Sb2Te2Se (P21/m, No. 11) | PBEsol | E_form -0.10 eV atom⁻¹
YAlO3 (R-3, No. 148) | r2SCAN | E_form -3.46 eV atom⁻¹; vs measured: YAlO3 (perovskite, Pnma): formation enthalpy -1813.4 kJ/mol (298 K)